Computed values

The band of the antisymmetric C-H stretch of CH3 bonded to C (4 modes per cell) at the reacting site after the step O-H* + Ru(EtCp)(dmpd) → O-Ru(dmpd)* + EtCpH (dmpd = 2,4-dimethylpentadienyl) on low-cristobalite SiO2(101) (single-silanol coverage: 4.9 nm⁻²) (1.6 nm² surface cell) was studied in rev-vdW-DF2 (remark: such values missed their lab check in r2SCAN+rVV10; the product may have lower forms), where its intensity-weighted centroid of the harmonic frequencies equals 2999 cm^-1.